According to PBE, CaGe(BO3)2 [R-3] has a magnetization M of 0.00 μB/atom. According to PBE, Ca3YH9 [Pm-3m] has a magnetization M of 0.00 μB/atom. At the r²SCAN level, Ca2Lu2O5 [C2/m] shows a magnetization M of 0.00 μB/atom. At the r²SCAN+rVV10 level, Na3Mn3SbP2 [P4/nmm] shows a magnetization M of 0.00 μB/atom. According to r²SCAN, Gd2Al7 [Imma] has a magnetization M of 0.00 μB/atom. According to HSE06, CsK(ClO4)2 [R-3m] has a magnetization M of 0.00 μB/atom. According to r²SCAN, NaU2Cl6 [P-3] (remark: the magnetic order is undecided) has a magnetization M of 0.78 μB/atom. At the r²SCAN level, TaV2AsO8 [Imm2] shows a magnetization M of 0.00 μB/atom. According to PBE, TiW4 [R-3m] has a magnetization M of 0.00 μB/atom. At the r²SCAN level, TiFeNiAl [P4/nmm] (remark: the magnetic order is undecided) shows a magnetization M of 0.00 μB/atom. At the r²SCAN level, ThMg2 [I4/mmm] shows a magnetization M of 0.00 μB/atom. According to r²SCAN+rVV10, BiMoBO6 [P2_1] has a magnetization M of 0.00 μB/atom. According to r²SCAN, Na3Ga5O9 [C2] has a magnetization M of 0.00 μB/atom. According to r²SCAN, MnCrIr2O5F3 [Pmn2_1] has a magnetization M of 0.00 μB/atom. At the r²SCAN level, ScWCo2B2 [Pmn2_1] shows a magnetization M of 0.00 μB/atom. According to r²SCAN+rVV10, Nb2W3S2 [I4/mmm] has a magnetization M of 0.00 μB/atom.